Simulation summary

[vdW-DF3-opt2] Hf6 Zn7 (10-11) [R-3m, rhombohedral], 8.8 Å film (remark: doubtful: it includes the strain energy of another functional's geometry): specific surface energy = 2.00 J m-2